Calculated properties

formula; case; method; remark; ALD window lower temperature limit, 50–400 °C scan [°C]
thermal ALD growth of Rh on Rh(111) from alternating pulses of [Rh(Me-amd)(CO)2] and (CH3)2NNH2; doses: 10 Pa for 2 s then 100 Pa for 10 s, with 5 s purges, Me-amd: N,N'-dimethylacetamidinate; a mean-field microkinetic model on RPBE//rev-vdW-DF2 (worse than guessing on published processes); "this model missed its lab check; the model has no sink for the precursor's carbon, so any that stays limits growth; near this end, growth that counts as self-limited may still rise with the dose"; 350
Mo-on-Mo(321) thermal ALD (precursor: (C5H5)Mo(CO)2NO, first reactant gas: O3, second reactant gas: H2); doses: 10 Pa for 2 s then 100 Pa for 10 s then 100 Pa for 10 s, with 5 s purges; a mean-field microkinetic model on rev-vdW-DF2 (worse than guessing on published processes); "this model missed its lab check; every site acts as a step edge in the model; the model has no sink for the precursor's carbon, so any that stays limits growth; saturation is unsure, as dense layers rebuild the surface; rests on which adsorbates are assumed to crowd each other; the precursor may go on decomposing, so the real window may end far lower; the film may be impure; by-products leave only because the model's crowding weakens their binding"; 300